Relaxed structures from a DFT study of Se on N's site at the threading edge (a-type) dislocation in AlN (P63mc)

They can include metastable forms and reference structures, such as a clean host or a free molecule. Learned potentials proposed many of the starting structures, and made any amorphous part.

The defect in the dipole's cell (Al340N339Se, charge +1), relaxed in r2SCAN:
680
Lattice="26.4386 0 -0.0002 1.6211 26.9622 -0.0001 0 0 9.9566" pbc="T T T"
Al 21.046 19.008 0.038
Al 18.095 19.354 0.003
Al 15.094 19.527 0
Al 16.892 22.14 0.001
N 8.998 9.052 1.82
N 22.241 16.156 1.834
N 23.6 18.964 1.823
Se 20.503 21.744 1.762
N 18.899 0.205 1.906
N 22.193 0.175 1.901
N 25.473 0.24 1.901
N 2.357 0.406 1.898
N 15.563 0.388 1.901
N 5.678 0.58 1.899
N 12.254 0.57 1.902
N 8.967 0.659 1.902
N 20.56 2.82 1.898
N 23.802 2.828 1.896
N 0.628 2.916 1.897
N 17.305 2.907 1.9
N 3.942 3.083 1.898
N 13.998 3.088 1.9
N 7.3 3.293 1.902
N 10.648 3.299 1.902
N 19.001 5.516 1.893
N 22.184 5.469 1.891
N 25.375 5.506 1.891
N 2.159 5.623 1.896
N 15.792 5.642 1.899
N 5.451 5.84 1.905
N 12.506 5.867 1.906
N 8.993 6.239 1.932
N 20.664 8.177 1.882
N 23.731 8.163 1.881
N 26.788 8.249 1.88
N 17.622 8.286 1.884
N 3.35 8.436 1.878
N 14.639 8.477 1.88
N 6.228 8.726 1.856
N 11.772 8.759 1.855
N 19.226 10.95 1.876
N 22.208 10.858 1.872
N 25.198 10.903 1.871
N 1.706 11.091 1.874
N 16.293 11.153 1.88
N 4.609 11.347 1.869
N 13.39 11.386 1.872
N 7.501 11.606 1.856
N 10.494 11.619 1.857
N 23.7 13.543 1.858
N 20.74 13.589 1.864
N 26.617 13.741 1.868
N 17.835 13.831 1.879
N 3.081 13.999 1.873
N 14.92 14.047 1.879
N 6.005 14.219 1.869
N 11.993 14.242 1.872
N 8.998 14.302 1.868
N 25.111 16.365 1.856
N 19.365 16.486 1.875
N 1.553 16.656 1.873
N 16.448 16.711 1.884
N 4.492 16.861 1.874
N 13.504 16.894 1.881
N 7.487 16.971 1.875
N 10.505 16.981 1.877
N 21.007 19.036 1.865
N 18.064 19.344 1.897
N 26.381 19.301 1.868
N 2.89 19.494 1.877
N 15.092 19.54 1.89
N 5.918 19.617 1.88
N 12.053 19.644 1.886
N 8.985 19.669 1.883
N 24.082 21.78 1.907
N 27.39 22.03 1.894
N 16.899 22.121 1.915
N 4.18 22.197 1.891
N 7.374 22.299 1.89
N 10.547 22.324 1.892
N 13.711 22.268 1.896
N 22.167 24.499 1.927
N 25.501 24.514 1.907
N 2.405 24.702 1.898
N 18.767 24.662 1.924
N 15.452 24.828 1.903
N 5.7 24.866 1.896
N 12.192 24.948 1.899
N 8.956 24.959 1.897
Al 18.92 2.025 2.478
Al 22.188 1.982 2.477
Al 25.452 2.043 2.477
Al 2.317 2.199 2.477
Al 15.613 2.193 2.477
Al 5.649 2.382 2.478
Al 12.288 2.382 2.477
Al 8.972 2.475 2.477
Al 20.583 4.624 2.478
Al 23.788 4.626 2.478
Al 0.572 4.71 2.478
Al 17.37 4.712 2.479
Al 3.842 4.871 2.481
Al 14.105 4.884 2.48
Al 7.194 5.082 2.503
Al 10.746 5.098 2.497
Al 19.108 7.314 2.481
Al 22.195 7.265 2.479
Al 25.289 7.3 2.479
Al 1.92 7.414 2.482
Al 16.056 7.438 2.483
Al 4.919 7.606 2.484
Al 13.073 7.633 2.485
Al 7.75 7.915 2.49
Al 10.261 7.935 2.493
Al 23.716 9.95 2.476
Al 20.693 9.966 2.478
Al 26.726 10.039 2.477
Al 17.7 10.081 2.48
Al 3.242 10.232 2.476
Al 14.76 10.277 2.478
Al 6.141 10.502 2.473
Al 11.863 10.532 2.474
Al 9 10.751 2.471
Al 22.211 12.632 2.472
Al 19.228 12.731 2.478
Al 25.208 12.678 2.472
Al 1.703 12.882 2.473
Al 16.311 12.95 2.478
Al 4.609 13.134 2.473
Al 13.397 13.17 2.477
Al 7.52 13.355 2.476
Al 10.48 13.367 2.477
Al 20.728 15.349 2.47
Al 23.725 15.295 2.467
Al 26.633 15.522 2.469
Al 17.844 15.621 2.481
Al 3.085 15.79 2.473
Al 14.921 15.833 2.481
Al 6.016 15.992 2.476
Al 11.98 16.013 2.48
Al 8.997 16.069 2.478
Al 22.259 17.867 2.457
Al 25.082 18.132 2.455
Al 19.48 18.273 2.48
Al 1.48 18.448 2.473
Al 16.514 18.487 2.485
Al 4.438 18.644 2.475
Al 7.463 18.749 2.476
Al 13.537 18.675 2.482
Al 10.508 18.76 2.478
Al 22.709 20.498 2.462
Al 25.859 21.036 2.458
Al 18.3 21.056 2.548
Al 2.627 21.264 2.468
Al 15.233 21.321 2.475
Al 5.807 21.397 2.472
Al 12.104 21.427 2.477
Al 8.963 21.452 2.475
Al 23.877 23.594 2.473
Al 27.234 23.809 2.472
Al 17.045 23.926 2.479
Al 20.435 23.935 2.547
Al 4.094 23.98 2.473
Al 7.346 24.087 2.475
Al 10.565 24.115 2.477
Al 13.782 24.059 2.478
Al 22.186 26.325 2.476
Al 25.471 26.327 2.476
Al 2.356 26.493 2.476
Al 18.803 26.485 2.469
Al 15.488 26.635 2.477
Al 5.671 26.659 2.475
Al 8.954 26.759 2.476
Al 12.209 26.752 2.477
N 7.719 7.825 4.343
N 10.292 7.838 4.344
N 9.003 10.72 4.328
N 20.709 15.331 4.348
N 23.731 15.277 4.341
N 22.247 17.83 4.316
N 25.084 18.104 4.326
N 18.917 2.034 4.391
N 22.178 1.985 4.389
N 25.449 2.062 4.387
N 2.318 2.226 4.387
N 15.615 2.213 4.388
N 5.655 2.409 4.392
N 12.287 2.404 4.392
N 8.974 2.496 4.392
N 20.584 4.631 4.382
N 23.784 4.634 4.381
N 0.567 4.726 4.381
N 17.374 4.721 4.384
N 3.838 4.892 4.386
N 14.112 4.9 4.387
N 7.215 5.116 4.394
N 10.74 5.123 4.394
N 19.113 7.31 4.372
N 22.194 7.265 4.371
N 25.283 7.299 4.37
N 1.906 7.406 4.368
N 16.072 7.427 4.371
N 4.889 7.581 4.362
N 13.107 7.605 4.364
N 23.717 9.943 4.363
N 20.689 9.957 4.365
N 26.732 10.026 4.363
N 17.694 10.066 4.368
N 3.249 10.212 4.363
N 14.758 10.258 4.368
N 6.147 10.473 4.354
N 11.862 10.503 4.354
N 22.207 12.622 4.357
N 19.213 12.716 4.363
N 25.219 12.663 4.356
N 1.721 12.861 4.36
N 16.302 12.936 4.37
N 4.625 13.112 4.36
N 13.388 13.152 4.364
N 7.53 13.336 4.351
N 10.476 13.348 4.353
N 26.648 15.501 4.353
N 17.844 15.622 4.373
N 3.098 15.771 4.363
N 14.92 15.825 4.371
N 6.026 15.978 4.361
N 11.977 16.001 4.365
N 9 16.059 4.362
N 19.486 18.306 4.372
N 1.474 18.43 4.363
N 16.541 18.506 4.379
N 4.437 18.636 4.368
N 7.464 18.746 4.37
N 13.547 18.672 4.377
N 10.512 18.757 4.372
N 22.639 20.528 4.394
N 25.821 21.041 4.392
N 2.61 21.272 4.384
N 15.26 21.329 4.382
N 5.802 21.407 4.38
N 12.114 21.433 4.382
N 8.966 21.46 4.38
N 23.848 23.604 4.401
N 27.221 23.831 4.39
N 17.039 23.943 4.392
N 4.09 24.003 4.386
N 7.348 24.106 4.385
N 10.569 24.129 4.386
N 13.788 24.072 4.39
N 22.149 26.291 4.397
N 25.46 26.343 4.394
N 2.353 26.521 4.388
N 18.809 26.491 4.381
N 5.674 26.686 4.388
N 15.49 26.658 4.391
N 8.958 26.781 4.388
N 12.212 26.771 4.39
N 18.444 21.169 4.461
N 20.373 23.73 4.472
Al 5.438 5.85 4.941
Al 12.517 5.878 4.939
Al 8.991 6.299 4.861
Al 9 8.994 4.942
Al 23.577 18.906 4.947
Al 18.896 0.238 4.969
Al 22.187 0.187 4.968
Al 25.479 0.269 4.966
Al 2.361 0.437 4.965
Al 15.554 0.43 4.968
Al 5.679 0.606 4.964
Al 12.244 0.602 4.965
Al 8.963 0.682 4.963
Al 20.562 2.844 4.966
Al 23.803 2.848 4.965
Al 0.63 2.943 4.963
Al 17.304 2.937 4.964
Al 3.942 3.112 4.961
Al 13.995 3.12 4.962
Al 7.299 3.322 4.955
Al 10.644 3.328 4.955
Al 19.007 5.529 4.962
Al 22.186 5.483 4.963
Al 25.372 5.519 4.961
Al 2.15 5.637 4.957
Al 15.801 5.656 4.957
Al 20.666 8.176 4.965
Al 23.732 8.163 4.964
Al 26.787 8.245 4.964
Al 17.625 8.28 4.966
Al 3.345 8.423 4.964
Al 14.646 8.462 4.965
Al 6.232 8.692 4.955
Al 11.768 8.722 4.956
Al 19.22 10.937 4.967
Al 22.207 10.85 4.965
Al 25.206 10.892 4.965
Al 1.718 11.072 4.963
Al 16.285 11.135 4.966
Al 4.623 11.323 4.961
Al 13.379 11.361 4.965
Al 7.514 11.576 4.96
Al 10.484 11.589 4.961
Al 23.707 13.529 4.964
Al 20.732 13.573 4.966
Al 26.634 13.719 4.961
Al 17.827 13.815 4.967
Al 3.099 13.974 4.962
Al 14.907 14.025 4.969
Al 6.02 14.197 4.963
Al 11.979 14.219 4.967
Al 8.998 14.284 4.963
Al 22.237 16.139 4.957
Al 25.121 16.338 4.956
Al 19.384 16.482 4.969
Al 1.565 16.631 4.962
Al 16.447 16.695 4.975
Al 4.501 16.843 4.966
Al 13.495 16.874 4.973
Al 7.489 16.958 4.966
Al 10.501 16.968 4.968
Al 21.083 19.076 4.966
Al 18.098 19.329 4.997
Al 26.355 19.269 4.966
Al 2.878 19.48 4.97
Al 15.094 19.527 4.981
Al 5.913 19.612 4.969
Al 12.05 19.636 4.973
Al 8.982 19.665 4.969
Al 24.05 21.769 4.959
Al 27.378 22.038 4.966
Al 4.175 22.209 4.968
Al 16.84 22.163 4.986
Al 7.371 22.31 4.968
Al 10.542 22.332 4.969
Al 13.701 22.275 4.973
Al 22.186 24.472 4.98
Al 25.509 24.535 4.969
Al 2.407 24.729 4.968
Al 18.693 24.728 4.976
Al 5.701 24.889 4.967
Al 15.425 24.867 4.974
Al 8.953 24.978 4.967
Al 12.182 24.969 4.969
Al 19.919 22.08 5.231
N 6.228 8.725 6.834
N 11.773 8.761 6.834
N 8.999 9.053 6.798
N 25.197 10.904 6.849
N 4.609 11.347 6.848
N 7.501 11.606 6.834
N 10.495 11.619 6.835
N 20.741 13.599 6.843
N 23.697 13.55 6.838
N 26.618 13.738 6.846
N 6.005 14.219 6.847
N 8.999 14.302 6.846
N 22.234 16.174 6.811
N 25.117 16.356 6.832
N 23.621 18.927 6.802
N 21.041 19.222 6.835
N 26.381 19.295 6.848
N 18.893 0.197 6.887
N 22.179 0.157 6.88
N 25.469 0.236 6.879
N 2.356 0.405 6.877
N 15.558 0.398 6.88
N 5.677 0.58 6.878
N 12.25 0.575 6.88
N 8.966 0.66 6.88
N 20.559 2.818 6.876
N 23.798 2.822 6.874
N 0.627 2.914 6.875
N 17.305 2.907 6.878
N 3.941 3.083 6.877
N 13.997 3.092 6.878
N 7.299 3.293 6.88
N 10.647 3.301 6.88
N 19.001 5.516 6.872
N 22.184 5.468 6.869
N 25.373 5.504 6.87
N 2.158 5.623 6.875
N 15.792 5.643 6.877
N 5.45 5.84 6.883
N 12.505 5.869 6.884
N 8.993 6.239 6.91
N 20.664 8.178 6.861
N 23.731 8.163 6.859
N 26.788 8.249 6.859
N 17.623 8.287 6.862
N 3.35 8.436 6.856
N 14.64 8.479 6.859
N 22.207 10.861 6.85
N 19.227 10.954 6.854
N 1.706 11.089 6.852
N 16.295 11.159 6.858
N 13.392 11.387 6.85
N 17.843 13.847 6.859
N 3.081 13.998 6.851
N 14.923 14.051 6.857
N 11.994 14.242 6.85
N 19.389 16.535 6.859
N 1.554 16.654 6.851
N 16.454 16.723 6.861
N 4.492 16.861 6.853
N 13.507 16.895 6.86
N 7.487 16.97 6.853
N 10.506 16.981 6.856
N 18.067 19.367 6.858
N 2.89 19.494 6.855
N 15.093 19.546 6.871
N 5.918 19.617 6.859
N 12.053 19.644 6.864
N 8.985 19.668 6.861
N 24.05 21.767 6.878
N 27.384 22.026 6.872
N 4.179 22.196 6.869
N 16.831 22.154 6.868
N 7.373 22.299 6.869
N 10.543 22.324 6.87
N 13.699 22.27 6.874
N 22.149 24.447 6.882
N 25.492 24.503 6.887
N 2.402 24.7 6.877
N 18.706 24.7 6.866
N 15.436 24.842 6.883
N 5.699 24.865 6.874
N 8.954 24.96 6.875
N 12.188 24.951 6.878
N 19.974 22.036 7.102
Al 9.001 10.751 7.45
Al 23.72 15.304 7.445
Al 26.635 15.517 7.448
Al 22.24 17.891 7.414
Al 25.094 18.114 7.445
Al 19.505 18.35 7.444
Al 22.725 20.441 7.412
Al 25.856 21.028 7.437
Al 18.286 21.122 7.421
Al 2.625 21.263 7.446
Al 20.369 23.883 7.396
Al 18.92 2.021 7.457
Al 22.182 1.972 7.455
Al 25.45 2.04 7.455
Al 2.316 2.198 7.456
Al 15.611 2.198 7.458
Al 5.649 2.382 7.456
Al 12.286 2.385 7.456
Al 8.971 2.476 7.456
Al 20.583 4.622 7.456
Al 23.787 4.622 7.456
Al 0.571 4.709 7.456
Al 17.371 4.712 7.457
Al 3.841 4.87 7.459
Al 14.104 4.886 7.459
Al 7.193 5.082 7.481
Al 10.745 5.099 7.476
Al 19.109 7.314 7.459
Al 22.194 7.265 7.457
Al 25.288 7.299 7.457
Al 1.919 7.414 7.46
Al 16.057 7.44 7.461
Al 4.919 7.605 7.463
Al 13.073 7.634 7.463
Al 7.75 7.915 7.468
Al 10.261 7.936 7.471
Al 20.693 9.967 7.456
Al 23.716 9.951 7.454
Al 26.725 10.04 7.455
Al 17.701 10.084 7.458
Al 3.242 10.232 7.454
Al 14.762 10.28 7.457
Al 6.141 10.502 7.451
Al 11.864 10.533 7.453
Al 22.21 12.635 7.451
Al 19.23 12.737 7.456
Al 25.205 12.681 7.451
Al 1.704 12.88 7.451
Al 16.317 12.959 7.456
Al 4.609 13.134 7.451
Al 13.4 13.172 7.455
Al 7.52 13.355 7.454
Al 10.481 13.368 7.456
Al 20.728 15.36 7.452
Al 17.858 15.646 7.455
Al 3.085 15.789 7.452
Al 14.928 15.838 7.459
Al 6.017 15.991 7.455
Al 11.982 16.013 7.458
Al 8.997 16.069 7.456
Al 1.482 18.446 7.452
Al 16.526 18.502 7.468
Al 4.439 18.643 7.454
Al 7.463 18.749 7.455
Al 13.539 18.676 7.46
Al 10.509 18.759 7.457
Al 15.22 21.328 7.466
Al 5.806 21.397 7.451
Al 12.099 21.427 7.457
Al 8.962 21.452 7.454
Al 23.861 23.581 7.455
Al 27.23 23.806 7.452
Al 17.023 23.94 7.463
Al 4.093 23.98 7.452
Al 7.345 24.087 7.453
Al 10.562 24.115 7.455
Al 13.776 24.062 7.458
Al 22.167 26.292 7.458
Al 25.465 26.32 7.454
Al 2.354 26.491 7.454
Al 18.793 26.486 7.463
Al 15.483 26.644 7.458
Al 5.671 26.659 7.454
Al 8.953 26.76 7.454
Al 12.207 26.754 7.455
Al 20.065 21.992 9.203
N 22.194 7.265 9.349
N 25.283 7.299 9.348
N 1.906 7.407 9.346
N 16.072 7.426 9.349
N 4.889 7.581 9.341
N 13.107 7.604 9.342
N 7.719 7.825 9.321
N 10.292 7.838 9.322
N 23.717 9.943 9.342
N 20.689 9.957 9.343
N 26.731 10.027 9.341
N 17.694 10.066 9.346
N 3.249 10.213 9.342
N 14.758 10.258 9.345
N 6.147 10.473 9.332
N 11.861 10.502 9.333
N 9.003 10.72 9.307
N 22.206 12.623 9.334
N 19.213 12.716 9.34
N 25.218 12.665 9.333
N 1.72 12.862 9.339
N 16.301 12.935 9.346
N 4.625 13.113 9.339
N 13.387 13.152 9.343
N 7.53 13.336 9.329
N 10.476 13.348 9.331
N 20.708 15.332 9.327
N 23.728 15.28 9.318
N 26.644 15.504 9.333
N 17.839 15.619 9.344
N 3.096 15.771 9.341
N 14.919 15.825 9.349
N 6.026 15.978 9.34
N 11.977 16.001 9.344
N 8.999 16.059 9.34
N 22.235 17.835 9.271
N 25.07 18.109 9.314
N 19.469 18.304 9.333
N 1.469 18.431 9.342
N 4.435 18.636 9.347
N 7.463 18.747 9.348
N 22.624 20.554 9.322
N 18.386 21.136 9.309
N 20.395 23.821 9.296
N 18.917 2.034 9.368
N 22.179 1.987 9.365
N 25.449 2.063 9.364
N 2.318 2.226 9.365
N 15.615 2.209 9.368
N 5.655 2.409 9.37
N 12.288 2.402 9.372
N 8.975 2.496 9.371
N 20.584 4.631 9.36
N 23.785 4.635 9.358
N 0.567 4.726 9.36
N 17.374 4.721 9.362
N 3.838 4.892 9.364
N 14.113 4.899 9.366
N 7.215 5.116 9.373
N 10.74 5.123 9.373
N 19.113 7.31 9.35
N 16.54 18.504 9.362
N 13.546 18.672 9.355
N 10.512 18.757 9.351
N 25.815 21.043 9.367
N 2.608 21.272 9.362
N 15.267 21.334 9.377
N 5.801 21.407 9.359
N 12.116 21.434 9.362
N 8.966 21.46 9.358
N 23.837 23.61 9.384
N 27.219 23.832 9.368
N 17.061 23.935 9.384
N 4.09 24.003 9.364
N 7.348 24.106 9.363
N 10.57 24.129 9.364
N 13.792 24.073 9.37
N 22.156 26.3 9.376
N 25.461 26.345 9.37
N 2.353 26.521 9.366
N 18.809 26.477 9.379
N 5.674 26.686 9.366
N 15.492 26.654 9.372
N 8.959 26.78 9.367
N 12.213 26.77 9.368
Al 8.991 6.299 9.84
Al 18.898 0.237 9.942
Al 22.188 0.19 9.943
Al 25.479 0.27 9.943
Al 2.361 0.437 9.943
Al 15.559 0.42 9.946
Al 5.679 0.606 9.942
Al 12.246 0.598 9.944
Al 8.964 0.682 9.942
Al 20.562 2.844 9.943
Al 23.804 2.849 9.942
Al 0.63 2.943 9.941
Al 17.304 2.935 9.942
Al 3.942 3.112 9.939
Al 13.996 3.117 9.94
Al 7.3 3.322 9.934
Al 10.645 3.327 9.933
Al 19.006 5.529 9.94
Al 22.186 5.483 9.941
Al 25.372 5.52 9.939
Al 2.15 5.638 9.935
Al 15.801 5.655 9.935
Al 5.439 5.85 9.919
Al 12.518 5.876 9.917
Al 20.666 8.176 9.943
Al 23.732 8.164 9.942
Al 26.787 8.246 9.942
Al 17.625 8.279 9.944
Al 3.345 8.423 9.942
Al 14.646 8.462 9.943
Al 6.232 8.692 9.934
Al 11.768 8.722 9.934
Al 9 8.993 9.92
Al 19.219 10.937 9.945
Al 22.207 10.85 9.943
Al 25.206 10.893 9.942
Al 1.718 11.073 9.941
Al 16.284 11.134 9.944
Al 4.622 11.323 9.94
Al 13.379 11.361 9.943
Al 7.513 11.576 9.938
Al 10.484 11.589 9.939
Al 23.706 13.531 9.941
Al 20.731 13.573 9.945
Al 26.632 13.721 9.94
Al 17.825 13.813 9.944
Al 3.099 13.975 9.94
Al 14.906 14.024 9.946
Al 6.02 14.197 9.942
Al 11.979 14.219 9.945
Al 8.998 14.284 9.941
Al 22.235 16.144 9.935
Al 25.116 16.342 9.937
Al 19.373 16.475 9.942
Al 1.563 16.632 9.94
Al 4.5 16.843 9.944
Al 7.489 16.958 9.945
Al 10.5 16.968 9.947
Al 23.554 18.927 9.914
Al 26.349 19.271 9.945
Al 2.874 19.48 9.948
Al 5.912 19.612 9.947
Al 8.981 19.665 9.948
Al 24.046 21.779 9.94
Al 27.376 22.039 9.945
Al 4.174 22.209 9.946
Al 7.371 22.31 9.946
Al 10.544 22.332 9.948
Al 22.152 24.479 9.946
Al 25.506 24.539 9.946
Al 2.406 24.729 9.946
Al 5.701 24.889 9.945
Al 8.954 24.978 9.945
Al 12.186 24.968 9.947
Al 16.446 16.694 9.952
Al 13.495 16.875 9.95
Al 12.05 19.637 9.951
Al 13.708 22.276 9.952
Al 18.756 24.683 9.955
Al 15.439 24.858 9.95
